Computed values

r2SCAN predicts that orthorhombic-I ZrO2 has an averaged LO-phonon energy ELO of 84 meV.
r²SCAN+rVV10 and r²SCAN gives orthorhombic SiP in Cmc21 an averaged LO-phonon energy ELO of 53 meV.
r2SCAN gives Ag4SiO4 in P42/n an averaged LO-phonon energy ELO of 35 meV.
r²SCAN+rVV10 and r²SCAN gives ordered Hf0.5Zr0.5S2 in C2/m an averaged LO-phonon energy ELO of 37 meV.
r²SCAN+rVV10 and r²SCAN predicts that HfTl2Se3 in P21/m has an averaged LO-phonon energy ELO of 19 meV.
r2SCAN gives chalcopyrite MgSiP2 an averaged LO-phonon energy ELO of 55 meV.
r²SCAN+rVV10 and r²SCAN gives CdMgSeS in R3m an averaged LO-phonon energy ELO of 37 meV.
r2SCAN predicts that BeZnS2 in R3m has an averaged LO-phonon energy ELO of 56 meV.